Computed values

ThPuS4 (space group P4/mmm) / DFT (r2SCAN) / sulfur 3p occupation number per atom: 4.5 / occupied S 3p band center relative to the valence band maximum: -2.16 eV
Cu2GeF8 (space group C2/m) / r2SCAN+U+rVV10 / copper 3d occupation number per atom: 9.1 / occupied Cu 3d band center relative to the valence band maximum: -2.31 eV / germanium 4s occupation number per atom: 0.5 / occupied Ge 4s band center relative to the valence band maximum: -8.05 eV / germanium 4p occupation number per atom: 0.7 / occupied Ge 4p band center relative to the valence band maximum: -5.07 eV
Sc6MnP2 (space group P-62m) / DFT (r2SCAN) / scandium 3d occupation number per atom: 1.9 / centre of gravity of the occupied Sc 3d states with respect to the Fermi energy: -1.79 eV / manganese 3d occupation number per atom: 5.7 / centre of gravity of the occupied Mn 3d states with respect to the Fermi energy: -2.75 eV / phosphorus 3p occupation number per atom: 4.2 / centre of gravity of the occupied P 3p states with respect to the Fermi energy: -3.80 eV
Cu2MgSe2 (space group Pnnm) / DFT (r2SCAN) / copper 3d occupation number per atom: 9.8 / occupied Cu 3d band center relative to the valence band maximum: -2.35 eV / selenium 4p occupation number per atom: 5.1 / occupied Se 4p band center relative to the valence band maximum: -4.05 eV
C9H5ClCrO3 (space group P212121) / r2SCAN+rVV10 / oxygen 2p occupation number per atom: 4.5 / occupied O 2p band center relative to the valence band maximum: -6.10 eV / chlorine 3p occupation number per atom: 5.0 / occupied Cl 3p band center relative to the valence band maximum: -3.91 eV
CsEuBrCl2 (space group P4/mbm) / r2SCAN+rVV10 / cesium 5p occupation number per atom: 6.0 / occupied Cs 5p band center relative to the valence band maximum: -10.29 eV / europium 5d occupation number per atom: 1.0 / occupied Eu 5d band center relative to the valence band maximum: -5.49 eV / europium 4f occupation number per atom: 7.0 / occupied Eu 4f band center relative to the valence band maximum: -0.14 eV
Nd(S2O7)(HSO4) (space group P21/c) / DFT (r2SCAN) / neodymium 5d occupation number per atom: 1.1 / occupied Nd 5d band center relative to the valence band maximum: -4.59 eV / hydrogen 1s occupation number per atom: 0.4 / occupied H 1s band center relative to the valence band maximum: -8.48 eV / sulfur 3p occupation number per atom: 1.3 / occupied S 3p band center relative to the valence band maximum: -6.26 eV
Ac3Ni2MnO9 (space group P-3m1) / r2SCAN+U / nickel 3d occupation number per atom: 8.1 / centre of gravity of the occupied Ni 3d states with respect to the Fermi energy: -3.73 eV / manganese 3d occupation number per atom: 4.8 / centre of gravity of the occupied Mn 3d states with respect to the Fermi energy: -4.51 eV / actinium 6d occupation number per atom: 1.0 / centre of gravity of the occupied Ac 6d states with respect to the Fermi energy: -3.47 eV
Ca3Ni2Zn2As4 (space group P-3m1) / DFT (r2SCAN) / nickel 3d occupation number per atom: 9.0 / centre of gravity of the occupied Ni 3d states with respect to the Fermi energy: -1.41 eV / zinc 3d occupation number per atom: 10 / centre of gravity of the occupied Zn 3d states with respect to the Fermi energy: -7.31 eV / arsenic 4s occupation number per atom: 1.7 / centre of gravity of the occupied As 4s states with respect to the Fermi energy: -11.10 eV
RbYMo2O8 (space group P-3m1) / DFT (r2SCAN) / rubidium 4p occupation number per atom: 6.0 / occupied Rb 4p band center relative to the valence band maximum: -7.93 eV / yttrium 4d occupation number per atom: 1.1 / occupied Y 4d band center relative to the valence band maximum: -2.37 eV / molybdenum 4d occupation number per atom: 3.4 / occupied Mo 4d band center relative to the valence band maximum: -3.21 eV
Hf2GaGe3 (space group Amm2) / DFT (r2SCAN) / germanium 4s occupation number per atom: 1.3 / centre of gravity of the occupied Ge 4s states with respect to the Fermi energy: -8.88 eV / germanium 4p occupation number per atom: 2.7 / centre of gravity of the occupied Ge 4p states with respect to the Fermi energy: -3.61 eV
Mg14HfZr (space group Pm) / DFT (r2SCAN) / hafnium 5d occupation number per atom: 3.7 / centre of gravity of the occupied Hf 5d states with respect to the Fermi energy: -1.24 eV / zirconium 4d occupation number per atom: 3.8 / centre of gravity of the occupied Zr 4d states with respect to the Fermi energy: -1.18 eV